{"formula": "AgBaLaSe3", "sg": "No. 63", "case": "(011) surface, terminated by Ag over Se", "xc": "r2SCAN+rVV10", "height of occupied surface states above the valence-band maximum (VBM) [eV]": 0.39, "mean of the two principal surface stresses (tension positive) [N/m]": 0.8}